Relaxed structures from a DFT study of Si on As's site next to Zn on Ga's site in GaAs (F-43m)

They can include metastable forms, forms that only their symmetry keeps from distorting, and reference structures, such as a clean host or a free molecule. Many lattices were held, and may come from another functional. Learned potentials proposed many of the starting structures, and made any amorphous part.

A supercell with the defect (107 As, 107 Ga, 1 Si and 1 Zn atoms), relaxed in r2SCAN:
216
Lattice="0 0 -17.0037 17.0042 0 0 0 -17.0043 0" pbc="T T T"
Ga 14.174 -8.502 -17.001
Ga 11.334 -5.668 -17.001
Ga 16.999 -5.665 -16.992
Ga 14.166 -2.845 -16.992
As 1.4 -15.608 -15.607
As 7.081 -15.59 -15.59
As 12.752 -15.586 -15.586
As 4.246 -12.762 -15.592
As 9.918 -12.754 -15.587
As 15.586 -12.752 -15.587
As 1.417 -9.919 -15.587
As 7.083 -9.922 -15.588
As 12.752 -9.92 -15.586
As 4.252 -7.085 -15.586
As 9.917 -7.088 -15.585
As 15.588 -7.091 -15.578
As 1.428 -4.259 -15.578
As 7.087 -4.253 -15.585
As 12.743 -4.253 -15.577
As 4.247 -1.428 -15.591
As 9.919 -1.417 -15.586
As 15.572 -1.411 -15.573
Ga 5.663 -14.175 -14.175
Ga 11.334 -14.173 -14.172
Ga 16.996 -14.181 -14.179
Ga 2.83 -11.34 -14.175
Ga 8.5 -11.338 -14.173
Ga 14.169 -11.336 -14.169
Ga 0.001 -8.504 -14.167
Ga 5.666 -8.503 -14.172
Ga 11.336 -8.502 -14.171
Ga 2.833 -5.671 -14.165
Ga 8.502 -5.668 -14.169
Ga 14.171 -5.669 -14.169
Ga 0 -2.837 -14.18
Ga 5.666 -2.836 -14.172
Ga 11.332 -2.836 -14.165
Ga 2.825 -0.007 -14.186
Ga 8.499 -0.003 -14.172
Ga 14.16 -0.001 -14.161
As 4.248 -15.59 -12.757
As 9.918 -15.587 -12.753
As 1.417 -12.756 -12.756
As 7.084 -12.754 -12.754
As 12.752 -12.753 -12.753
As 4.251 -9.922 -12.755
As 9.919 -9.92 -12.753
As 15.587 -9.919 -12.75
As 7.085 -7.087 -12.753
As 12.753 -7.085 -12.751
As 4.253 -4.253 -12.751
As 15.588 -4.251 -12.752
As 1.416 -1.418 -12.754
As 7.086 -1.417 -12.753
As 15.585 -15.586 -12.75
As 1.418 -7.089 -12.749
As 9.918 -4.252 -12.749
As 12.747 -1.417 -12.747
Ga 2.831 -14.174 -11.338
Ga 8.5 -14.173 -11.338
Ga 14.168 -14.169 -11.334
Ga 5.665 -11.338 -11.339
Ga 11.335 -11.337 -11.337
Ga 16.997 -11.337 -11.336
Ga 2.832 -8.504 -11.337
Ga 8.501 -8.502 -11.337
Ga 14.169 -8.5 -11.334
Ga 0.002 -5.667 -11.337
Ga 5.67 -5.668 -11.336
Ga 11.338 -5.667 -11.334
Ga 2.836 -2.834 -11.338
Ga 8.503 -2.835 -11.335
Ga 14.172 -2.834 -11.336
Ga 0.001 -0.002 -11.336
Ga 5.666 -0.003 -11.339
Ga 11.333 -0.001 -11.333
As 1.417 -15.587 -9.918
As 7.085 -15.587 -9.921
As 12.752 -15.586 -9.92
As 4.251 -12.754 -9.921
As 9.919 -12.753 -9.919
As 15.586 -12.75 -9.918
As 1.418 -9.918 -9.918
As 7.085 -9.92 -9.92
As 12.754 -9.917 -9.917
As 4.253 -7.088 -9.921
As 9.921 -7.085 -9.917
As 15.589 -7.081 -9.915
As 1.418 -4.25 -9.919
As 7.089 -4.252 -9.92
As 12.756 -4.25 -9.915
As 4.252 -1.417 -9.919
As 9.92 -1.418 -9.919
As 15.587 -1.416 -9.918
Ga 14.17 -17.001 -8.502
Ga 5.666 -14.173 -8.505
Ga 11.337 -14.17 -8.501
Ga 17.002 -14.168 -8.504
Ga 2.831 -11.336 -8.502
Ga 8.502 -11.337 -8.504
Ga 14.169 -11.333 -8.499
Ga 5.668 -8.502 -8.502
Ga 11.337 -8.5 -8.501
Ga 17 -8.499 -8.498
Ga 2.837 -5.668 -8.504
Ga 8.504 -5.667 -8.501
Ga 14.175 -5.661 -8.494
Ga 0.005 -2.83 -8.498
Ga 5.673 -2.836 -8.506
Ga 11.338 -2.832 -8.5
Ga 2.832 -0.003 -8.5
Ga 8.505 -0.001 -8.505
As 4.252 -15.586 -7.087
As 9.919 -15.586 -7.087
As 15.586 -15.58 -7.093
As 7.085 -12.753 -7.086
As 12.754 -12.75 -7.084
As 1.416 -12.749 -7.089
As 4.252 -9.92 -7.086
As 9.921 -9.917 -7.084
As 15.589 -9.914 -7.079
As 1.422 -7.079 -7.079
As 7.088 -7.085 -7.085
As 12.759 -7.08 -7.08
As 4.261 -4.253 -7.095
As 9.923 -4.25 -7.082
As 15.597 -4.24 -7.068
As 1.419 -1.415 -7.079
As 7.092 -1.417 -7.091
As 12.754 -1.414 -7.084
Ga 11.337 -17.001 -5.669
Ga 16.989 -16.998 -5.668
Ga 2.831 -14.167 -5.674
Ga 8.504 -14.169 -5.671
Ga 14.171 -14.17 -5.668
Ga 0.002 -11.337 -5.665
Ga 5.669 -11.336 -5.669
Ga 11.34 -11.333 -5.669
Ga 2.837 -8.502 -5.665
Ga 8.505 -8.5 -5.67
Ga 14.179 -8.488 -5.66
Ga 5.669 -5.669 -5.668
Ga 11.344 -5.661 -5.663
Ga 2.846 -2.845 -5.673
Ga 8.503 -2.834 -5.666
Ga 14.186 -2.804 -5.652
Ga 5.677 0 -5.679
Ga 0.026 -5.638 -5.644
As 1.422 -15.581 -4.263
As 7.088 -15.586 -4.253
As 12.746 -15.58 -4.253
As 4.251 -12.752 -4.253
As 15.588 -12.754 -4.25
As 9.92 -12.75 -4.252
As 7.088 -9.919 -4.252
As 4.26 -7.091 -4.251
As 7.086 -4.251 -4.251
As 4.266 -1.41 -4.268
As 9.921 -1.416 -4.251
As 1.418 -9.918 -4.25
As 12.759 -9.914 -4.249
As 9.923 -7.081 -4.249
As 15.603 -7.062 -4.236
As 1.456 -4.213 -4.214
As 12.77 -4.24 -4.242
As 15.613 -1.395 -4.226
Ga 14.17 -16.998 -2.85
Zn 16.971 -2.854 -2.865
Ga 2.772 -0.07 -2.856
Ga -0.001 -14.183 -2.836
Ga 5.659 -14.181 -2.842
Ga 11.335 -14.168 -2.836
Ga 2.834 -11.338 -2.833
Ga 8.502 -11.337 -2.842
Ga 14.174 -11.337 -2.833
Ga 0.007 -8.498 -2.828
Ga 5.672 -8.504 -2.834
Ga 11.34 -8.499 -2.838
Ga 2.845 -5.665 -2.84
Ga 8.501 -5.667 -2.832
Ga 14.194 -5.638 -2.809
Ga 5.658 -2.837 -2.835
Ga 11.34 -2.83 -2.829
Ga 8.502 -0.002 -2.833
As 4.231 -15.608 -1.434
As 9.92 -15.587 -1.417
As 15.575 -15.581 -1.413
As 1.415 -12.755 -1.42
As 7.082 -12.756 -1.417
As 12.75 -12.749 -1.418
As 4.251 -9.919 -1.417
As 9.92 -9.918 -1.416
As 15.589 -9.918 -1.416
As 1.42 -7.078 -1.414
As 7.089 -7.089 -1.417
As 12.759 -7.079 -1.412
As 4.26 -4.259 -1.407
As 9.92 -4.25 -1.416
As 15.623 -4.213 -1.378
Si 1.439 -1.407 -1.396
As 7.084 -1.418 -1.418
As 12.76 -1.415 -1.415
Ga 16.982 -0.07 -0.063
Ga 2.822 -14.191 -0.013
Ga 8.501 -14.174 -0.004
Ga 14.165 -14.168 -0.004
Ga 0.002 -11.338 -0.001
Ga 5.663 -11.34 -0.004
Ga 11.336 -11.336 -0.003
Ga 2.833 -8.498 -0.001
Ga 8.501 -8.504 -0.002
Ga 5.673 -5.671 -0.002
Ga 2.786 -2.827 -0.049
Ga 8.5 -2.834 0.001
Ga 5.652 -0.007 -0.009
Ga 11.338 -0.003 -0.002

A supercell with the defect (219 As, 219 Ga, 1 Si and 1 Zn atoms), relaxed in r2SCAN:
440
Lattice="8.5021 17.0043 -14.1698 -17.0042 -14.1703 -8.5019 -5.6681 22.6724 5.6679" pbc="T T T"
As -7.102 4.234 -21.272
Ga -8.507 5.657 -19.848
Ga -5.67 8.496 -19.841
Ga -8.502 11.336 -19.837
As -9.923 4.252 -18.421
As -7.087 7.078 -18.426
As -9.92 9.919 -18.421
As -4.252 9.915 -18.421
As -7.083 12.753 -18.421
As -9.916 15.588 -18.419
Ga -11.396 22.657 -17.064
Ga -11.335 0 -17.003
Ga -8.503 2.833 -17.009
Ga -11.339 5.669 -17.006
Ga -5.672 5.663 -17.009
Ga -8.504 8.499 -17.008
Ga -2.836 8.501 -17.003
Ga -11.337 11.337 -17.004
Ga -5.669 11.336 -17.004
Ga -0.001 11.338 -17.002
Ga -8.5 14.172 -17.004
Ga -2.83 14.171 -17.002
Ga -11.338 17.007 -17.005
Ga -5.66 17.001 -17
Ga -8.493 19.827 -17.002
As -12.752 -1.417 -15.585
As -9.917 1.418 -15.586
As -12.75 4.252 -15.584
As -7.088 4.25 -15.59
As -9.921 7.085 -15.59
As -4.253 7.082 -15.59
As -12.754 9.919 -15.587
As -7.086 9.916 -15.589
As -1.418 9.918 -15.586
As -9.918 12.753 -15.589
As -4.249 12.752 -15.587
As 1.417 12.754 -15.587
As -12.755 15.587 -15.589
As -7.081 15.586 -15.586
As -1.414 15.588 -15.585
As 4.258 15.591 -15.586
As -9.917 18.417 -15.583
As -4.247 18.42 -15.583
As -12.744 21.24 -15.573
As -7.081 21.251 -15.583
As -9.934 24.071 -15.602
Ga -11.336 -2.835 -14.167
Ga -14.168 0.001 -14.169
Ga -8.5 0.001 -14.17
Ga -11.333 2.835 -14.168
Ga -5.669 2.835 -14.173
Ga -14.167 5.667 -14.17
Ga -8.505 5.668 -14.172
Ga -2.836 5.667 -14.171
Ga -11.336 8.502 -14.171
Ga -5.669 8.5 -14.172
Ga -0.001 8.502 -14.168
Ga -14.168 11.338 -14.17
Ga -8.504 11.336 -14.171
Ga -2.835 11.336 -14.168
Ga 2.831 11.336 -14.166
Ga -11.337 14.171 -14.173
Ga -5.666 14.17 -14.17
Ga 0.003 14.172 -14.168
Ga 5.663 14.157 -14.157
Ga -14.173 16.998 -14.165
Ga -8.502 17.001 -14.17
Ga -2.83 17.005 -14.167
Ga 2.835 17.003 -14.175
Ga -11.337 19.828 -14.162
Ga -5.665 19.836 -14.165
Ga -0.003 19.839 -14.172
Ga -14.175 22.67 -14.183
Ga -8.508 22.666 -14.175
Ga -2.834 22.671 -14.17
Ga -11.346 25.496 -14.191
Ga -5.67 25.506 -14.174
Ga -8.505 28.336 -14.174
As -12.754 -4.253 -12.752
As -9.917 -1.416 -12.752
As -12.75 1.418 -12.753
As -7.084 1.419 -12.752
As -4.254 4.251 -12.756
As -12.75 7.084 -12.754
As -7.088 7.085 -12.756
As -1.419 7.084 -12.756
As -15.585 9.921 -12.755
As -9.919 9.919 -12.753
As -4.253 9.917 -12.754
As 1.414 9.917 -12.75
As -12.751 12.754 -12.751
As -7.084 12.753 -12.756
As -1.416 12.753 -12.753
As -9.921 15.586 -12.754
As -4.249 15.587 -12.752
As -7.085 18.418 -12.752
As 4.245 18.424 -12.753
As -15.588 21.255 -12.753
As 1.413 21.256 -12.756
As 7.081 21.255 -12.752
As -12.755 24.088 -12.757
As -7.086 24.091 -12.756
As -1.418 24.09 -12.753
As 4.249 24.089 -12.753
As -9.924 26.918 -12.763
As -4.25 26.926 -12.754
As 1.418 26.925 -12.755
As -7.084 29.758 -12.752
As -9.916 4.252 -12.75
As 4.237 12.75 -12.74
As -15.585 15.583 -12.745
As 1.419 15.589 -12.75
As 7.065 15.597 -12.74
As -12.755 18.412 -12.748
As -1.415 18.422 -12.749
As -9.919 21.251 -12.75
As -4.25 21.254 -12.75
Ga -14.174 -8.506 -11.338
Ga -11.336 -5.67 -11.336
Ga -14.171 -2.834 -11.335
Ga -8.501 -2.835 -11.333
Ga -11.334 0.001 -11.336
Ga -5.667 0.002 -11.336
Ga -14.169 2.833 -11.337
Ga -8.499 2.836 -11.333
Ga -11.335 5.668 -11.334
Ga -5.671 5.669 -11.338
Ga -14.166 8.503 -11.34
Ga -8.503 8.502 -11.336
Ga -2.834 8.502 -11.337
Ga -11.334 11.338 -11.334
Ga -5.669 11.336 -11.336
Ga -0.002 11.336 -11.333
Ga -14.167 14.169 -11.331
Ga -8.503 14.17 -11.339
Ga -2.832 14.171 -11.335
Ga 2.829 14.17 -11.326
Ga -17.004 17.003 -11.332
Ga -11.338 17 -11.334
Ga -5.668 17.003 -11.336
Ga 0.003 17.005 -11.333
Ga 5.655 17.005 -11.328
Ga -14.172 19.837 -11.337
Ga -8.5 19.836 -11.335
Ga -2.832 19.838 -11.332
Ga 2.83 19.838 -11.338
Ga -11.337 22.673 -11.339
Ga -5.669 22.67 -11.335
Ga -0.001 22.672 -11.336
Ga 5.668 22.673 -11.336
Ga -8.505 25.506 -11.341
Ga -2.832 25.507 -11.335
Ga 2.834 25.507 -11.336
Ga -5.665 28.342 -11.336
Ga 0.001 28.342 -11.337
Ga -2.831 31.18 -11.339
As -15.588 -9.923 -9.919
As -12.756 -7.087 -9.922
As -15.587 -4.252 -9.919
As -9.919 -4.252 -9.917
As -12.751 -1.417 -9.921
As -7.082 -1.415 -9.917
As -15.586 1.415 -9.923
As -9.917 1.418 -9.919
As -4.252 1.42 -9.921
As -12.752 4.249 -9.92
As -7.083 4.253 -9.916
As -1.42 4.256 -9.927
As -15.579 7.084 -9.929
As -9.919 7.085 -9.917
As -4.254 7.086 -9.922
As 1.415 7.087 -9.922
As -12.751 9.921 -9.92
As -7.086 9.92 -9.918
As -1.419 9.917 -9.919
As -15.585 12.753 -9.918
As -9.917 12.755 -9.916
As -4.251 12.754 -9.921
As 1.412 12.752 -9.913
As -12.75 15.585 -9.912
As -7.087 15.587 -9.921
As -1.416 15.588 -9.918
As 4.244 15.589 -9.908
As -15.586 18.42 -9.915
As -9.921 18.419 -9.921
As -4.252 18.42 -9.919
As 1.418 18.422 -9.914
As -12.753 21.255 -9.92
As -7.086 21.254 -9.917
As -1.417 21.255 -9.916
As 4.248 21.255 -9.922
As -9.919 24.09 -9.921
As -4.251 24.091 -9.92
As 1.416 24.09 -9.919
As -7.084 26.926 -9.922
As -1.416 26.926 -9.919
As 4.252 26.925 -9.921
As -4.247 29.762 -9.917
As 1.416 29.76 -9.922
As -1.413 32.6 -9.916
As 4.255 32.6 -9.915
As 1.45 35.46 -9.884
Ga -17.004 -8.506 -8.501
Ga -14.171 -5.67 -8.502
Ga -17.001 -2.834 -8.5
Ga -11.336 -2.833 -8.502
Ga -14.17 -0.001 -8.505
Ga -8.501 0.002 -8.502
Ga -17.005 2.831 -8.506
Ga -11.337 2.833 -8.502
Ga -5.665 2.837 -8.5
Ga -14.171 5.665 -8.504
Ga -8.502 5.669 -8.499
Ga -2.837 5.669 -8.505
Ga -16.996 8.5 -8.514
Ga -11.338 8.502 -8.5
Ga -5.67 8.502 -8.501
Ga 0 8.502 -8.502
Ga -14.168 11.338 -8.503
Ga -8.5 11.338 -8.499
Ga -2.835 11.336 -8.502
Ga 2.833 11.335 -8.499
Ga -17.004 14.169 -8.503
Ga -11.332 14.171 -8.497
Ga -5.669 14.171 -8.505
Ga -0.001 14.171 -8.498
Ga -14.168 17.004 -8.499
Ga -8.504 17.005 -8.504
Ga -2.834 17.003 -8.501
Ga 2.833 17.005 -8.494
Ga -11.336 19.838 -8.503
Ga -5.666 19.837 -8.501
Ga 0 19.838 -8.499
Ga -8.503 22.673 -8.502
Ga -2.835 22.671 -8.5
Ga 2.833 22.671 -8.502
Ga -5.668 25.507 -8.503
Ga 0.002 25.508 -8.501
Ga -2.832 28.341 -8.499
Ga 2.833 28.342 -8.505
Ga -0.002 31.174 -8.5
Ga 2.822 34.007 -8.489
As -12.757 -9.929 -7.09
As -15.588 -7.087 -7.084
As -9.923 -7.088 -7.088
As -18.42 -4.25 -7.085
As -12.752 -4.253 -7.086
As -15.58 -1.422 -7.085
As -9.918 -1.416 -7.087
As -18.407 1.404 -7.084
As -12.754 1.416 -7.087
As -7.086 1.42 -7.088
As -15.589 4.249 -7.089
As -9.921 4.251 -7.086
As -4.251 4.256 -7.084
As -18.408 7.092 -7.104
As -12.755 7.084 -7.086
As -7.086 7.087 -7.083
As -1.42 7.085 -7.089
As -15.584 9.921 -7.09
As -9.918 9.921 -7.084
As -4.252 9.92 -7.084
As 1.416 9.918 -7.083
As -18.423 12.755 -7.091
As -12.75 12.754 -7.083
As -7.083 12.757 -7.081
As -1.418 12.753 -7.086
As -15.586 15.586 -7.085
As -9.915 15.588 -7.08
As -4.254 15.587 -7.087
As 1.416 15.587 -7.081
As -12.75 18.421 -7.08
As -7.087 18.421 -7.087
As -1.418 18.42 -7.085
As -9.919 21.255 -7.085
As -4.252 21.254 -7.084
As 1.418 21.255 -7.083
As -7.085 24.09 -7.087
As -1.416 24.091 -7.086
As -4.251 26.925 -7.086
As 1.419 26.926 -7.085
As -1.416 29.757 -7.081
As 1.414 32.58 -7.076
Ga -11.338 -5.67 -5.668
Ga -19.836 -2.831 -5.668
Ga -14.165 -2.835 -5.666
Ga -8.502 -2.832 -5.667
Ga -16.994 -0.006 -5.666
Ga -11.336 0.001 -5.67
Ga -5.669 0.006 -5.669
Ga -19.825 2.832 -5.681
Ga -14.174 2.832 -5.671
Ga -8.504 2.835 -5.668
Ga -2.833 2.838 -5.668
Ga -17.016 5.664 -5.672
Ga -11.338 5.668 -5.669
Ga -5.669 5.67 -5.666
Ga -0.004 5.667 -5.67
Ga -19.901 8.438 -5.684
Ga -14.174 8.501 -5.669
Ga -8.504 8.504 -5.665
Ga -2.835 8.502 -5.668
Ga 2.834 8.5 -5.668
Ga -17.016 11.325 -5.677
Ga -11.334 11.337 -5.667
Ga -5.667 11.339 -5.664
Ga -0.001 11.336 -5.667
Ga -14.173 14.166 -5.67
Ga -8.498 14.174 -5.662
Ga -2.835 14.17 -5.671
Ga -11.334 17.003 -5.663
Ga -5.669 17.006 -5.669
Ga -0.001 17.003 -5.667
Ga -8.501 19.839 -5.667
Ga -2.833 19.837 -5.667
Ga -5.669 22.673 -5.667
Ga -0.001 22.672 -5.667
Ga -8.504 25.508 -5.672
Ga -2.833 25.507 -5.668
Ga -5.669 28.342 -5.671
Ga 0.003 28.342 -5.665
Ga -2.834 31.175 -5.666
Ga -0.003 34.005 -5.666
As -9.919 -4.252 -4.251
As -7.084 -1.415 -4.253
As -9.921 1.417 -4.253
As -4.263 1.432 -4.255
As -12.756 4.249 -4.254
As -7.092 4.256 -4.253
As -15.588 7.081 -4.254
As -9.922 7.086 -4.251
As 1.414 7.084 -4.254
As -18.438 9.9 -4.269
As -12.752 9.92 -4.253
As -1.417 9.919 -4.251
As -15.594 12.748 -4.253
As 1.418 12.753 -4.253
As -1.418 15.585 -4.255
As -4.253 18.421 -4.253
As 1.421 18.419 -4.256
As -7.085 21.256 -4.25
As -1.417 21.255 -4.251
As -4.25 24.092 -4.254
As -1.415 26.926 -4.253
As -12.747 -1.419 -4.249
As -15.576 1.407 -4.248
As -18.406 4.233 -4.242
As -1.415 4.251 -4.248
Si -21.241 7.099 -4.235
As -4.252 7.086 -4.249
As -7.084 9.922 -4.249
As -9.915 12.756 -4.248
As -4.249 12.758 -4.247
As -12.753 15.584 -4.247
As -7.081 15.593 -4.242
As -9.914 18.421 -4.243
As -1.418 32.589 -4.245
Ga -5.665 -2.828 -2.829
Ga -8.503 0.001 -2.837
Ga -2.839 0.014 -2.849
Ga -11.339 2.834 -2.836
Ga -5.677 2.842 -2.836
Ga -0.002 2.82 -2.833
Ga -14.173 5.666 -2.835
Ga -8.505 5.671 -2.835
Ga -2.834 5.667 -2.833
Ga -17.023 8.49 -2.845
Ga -11.337 8.503 -2.834
Ga -5.668 8.503 -2.832
Ga -0.001 8.5 -2.834
Ga -19.847 11.314 -2.845
Ga -14.176 11.331 -2.84
Ga -8.499 11.34 -2.83
Ga -2.831 11.337 -2.832
Ga -17.012 14.164 -2.839
Ga -11.334 14.171 -2.831
Ga -5.665 14.176 -2.827
Ga 0 14.17 -2.837
Ga -14.17 17.002 -2.833
Ga -8.492 17.013 -2.819
Ga -2.834 17.003 -2.838
Ga -11.334 19.838 -2.83
Ga -5.663 19.843 -2.829
Ga 0.007 19.836 -2.841
Ga -8.502 22.678 -2.835
Ga -2.837 22.671 -2.832
Ga -5.671 25.513 -2.843
Ga 0.001 25.508 -2.837
Ga -2.835 28.343 -2.838
As -7.088 1.418 -1.419
As -1.436 1.429 -1.407
As -9.922 4.251 -1.42
As -4.262 4.259 -1.419
As -12.753 7.085 -1.418
As -7.09 7.087 -1.418
As -1.417 7.084 -1.415
As -15.594 9.915 -1.423
As -9.918 9.922 -1.418
As -4.25 9.92 -1.417
As -12.756 12.753 -1.419
As -7.081 12.76 -1.411
As -1.414 12.752 -1.417
As -9.913 15.594 -1.408
As -4.245 15.593 -1.409
As -12.75 18.421 -1.412
As -7.072 18.434 -1.394
As -1.408 18.417 -1.433
As -9.914 21.261 -1.413
As -4.249 21.258 -1.41
As -7.088 24.103 -1.429
As -1.414 24.093 -1.423
As -4.254 26.931 -1.427
As -1.417 29.756 -1.417
Ga -2.846 2.843 -0.002
Ga -5.672 5.673 -0.001
Ga -8.503 8.504 0.001
Ga -2.834 8.502 0.002
Ga -11.335 11.339 -0.003
Ga -5.664 11.339 0.003
Ga -14.172 14.171 -0.003
Ga -8.491 14.184 0.01
Ga -2.828 14.171 0.002
Ga -11.324 17.013 0.008
Ga -5.638 17.028 0.025
Ga -2.822 19.822 -0.004
Ga -8.48 19.866 0.022
Ga -5.683 22.684 -0.004
Ga -2.838 25.513 -0.013
As -9.916 12.76 1.415
As -4.249 12.757 1.419
As -12.751 15.592 1.416
As -7.072 15.611 1.432
As -9.899 18.435 1.431
As -7.055 21.289 1.449
As -4.244 24.102 1.4
As -4.219 18.454 1.45
Ga -5.661 14.178 2.841
Zn -5.695 19.812 2.808
Ga -8.478 17.03 2.863
Ga -5.681 22.611 5.607
